DFT results

| formula | method | remark | energy given off on taking up O2 [eV per molecule] |
|---|---|---|---|
| perovskite IrO3Sr | r²SCAN | the crystal is unstable | 4.23 |